Simulation summary

| Formula | Space group | System | Theory | Median phonon MFP for thermal transport [nm] | Median v_g (heat carriers) [km s⁻¹] | Median lifetime of heat-carrying phonons [ps] |
|---|---|---|---|---|---|---|
| CuAlSeS | Cc | at 300 K | r²SCAN | 170 | 2.6 | 58 |